DFT results

antimony diffusing through bulk ruthenium
functional: DFT-PBEsol
remark: the same calculation in r2SCAN missed its lab check
diffusion barrier of the Sb_RuV_Ru pair: 2.65 eV